DFT (LDA) predicts that hexagonal WMo2C3 (space group P-6m2, No. 187) has a formation energy of -0.23 eV atom⁻¹.

DFT-r2SCAN gives monoclinic ZrTiSi4 (space group C2/m, No. 12) a formation energy of -0.57 eV atom⁻¹.

PBE+D3 predicts that a two-dimensional structure of monoclinic Ge2AsP (space group Cm, No. 8) (1 monolayer) (remark: doubtful: it includes the strain energy of another functional's geometry) has a formation energy of 0.06 eV atom⁻¹.

DFT-r2SCAN predicts that orthorhombic Pb3C2Ge (space group C222_1, No. 20) (remark: doubtful: it includes the strain energy of another functional's geometry) has a formation energy of 1.08 eV atom⁻¹.

PBE+rVV10L predicts that a two-dimensional structure of monoclinic Ti2S3Se (space group Cm, No. 8) (1 monolayer) (remark: doubtful: it includes the strain energy of another functional's geometry) has a formation energy of -1.12 eV atom⁻¹.

WC predicts that Al2InB3Sb3As3 (space group Cm) (remark: doubtful: it includes the strain energy of another functional's geometry) has a formation energy of 0.28 eV atom⁻¹.

DFT-PBE predicts that orthorhombic LaTiSi2 (space group Pmn2_1, No. 31) (remark: doubtful: it includes the strain energy of another functional's geometry) has a formation energy of -0.59 eV atom⁻¹.

DFT (LDA) predicts that a two-dimensional structure of trigonal ZrSeTe (space group P3m1, No. 156) (1 monolayer) (remark: doubtful: it includes the strain energy of another functional's geometry) has a formation energy of -1.07 eV atom⁻¹.